| Compound | Symmetry | System | Method | Lowest optical phonon frequency at Γ (imaginary shown as negative) [cm^-1] |
|---|---|---|---|---|
| Mo2SSe3 | - | sheet, +4% uniaxial strain along a shortest lattice vector | rev-vdW-DF2 | 114.7 |
| HfSiC$_2$ | P3m1, #156 | - | PET-MAD-S 1.6 (machine-learned potential) | 31.47 |